compound & symmetry & case & theory & result \\
\hline
ordered WAl$_{0.25}$In$_{0.75}$O$_{4}$ & P$\bar{1}$, No. 2 & - & r2SCAN & density of states within about 0.4 eV of the Fermi level 0.403 states/eV per atom; energy of mixing from WAlO4 and WInO4 in the I41/a structure 29.19 meV/atom \\
Sn$_{2}$Si$_{5}$(001) surface & C2/m, No. 12 & H-passivated thin film, t = 9.2 Å & HISS & electron affinity 3.68 eV \\
Pd$_{3}$NiSe$_{8}$ & C2/m, No. 12 & substitutional S impurity at the Se site (SSe) (site 2 of 3), 1 out of 24 & HSE06+D3(BJ) & substitution energy 0.06 eV \\
TiRuGe & Pnma & neutral Ru vacancy, 24-atom cell, from the pure elements & PBEsol & defect formation energy 1.52 eV \\
A15 Cr$_{3}$Ge & - & substitutional Ga impurity at the Ge site (GaGe), dopant: Ga, 12.5% & LDA & density of states within about 0.4 eV of the Fermi level 0.721 states/eV per atom \\
BaSrAgBi(110) surface & F$\bar{4}$3m, No. 216 & 5.7 Å thin film & PBEsol & surface energy 0.50 J/m² \\
ordered Hf$_{0.6}$Zr$_{0.4}$S$_{1.6}$Te$_{0.4}$ & Cm, No. 8 & two-dimensional structure, 1 layer thick & optPBE-vdW & electron affinity 5.18 eV \\
LaRhSi2 & Cmcm & (001) surface, 8.4 Å film & PBEsol & work function 3.88 eV \\
TaTiSi$_{2}$ & - & slab cut parallel to the (11$\bar{2}$0) plane, film thickness ~7 Å, {110}-oriented with respect to the parent cubic axes & vdW-DF-cx & work function 4.65 eV \\
CrPt$_{2}$Ni & P4/mmm, No. 123 & - & PBEsol & density of states within about 0.4 eV of the Fermi level 1.159 states/eV per atom; spin polarisation near the Fermi level 62.86 %; shear modulus (Hill average) 118.9 GPa; Young's modulus (Hill average) 307.0 GPa; elastic constant C11 359.0 GPa; elastic constant C12 194.7 GPa \\
Ba$_{2}$CaFeO$_{6}$(110) surface & Fm$\bar{3}$m, No. 225 & 8.7 Å thin film & HSE06 & work function 5.30 eV \\
Pt$_{3}$Ni$_{5}$ & C2/m, No. 12 & substitutional Fe impurity at the Ni site (FeNi) (next to 9 Ni and 3 Pt), 1 out of 15 & PBEsol & density of states within about 0.4 eV of the Fermi level 1.365 states/eV per atom; spin polarisation near the Fermi level -46.52 %; net spin moment of the cell 14.7 μB; largest spin moment on one atom 2.934 μB \\